Computed values

formula, space group, functional, optical reflectivity R at 450 nm [%], optical reflectivity R at 550 nm [%], optical reflectivity R at 633 nm [%], optical reflectivity R at 650 nm [%]
La2RhPtZn4, "Amm2, #38", r2SCAN, 53, 52, 49, 49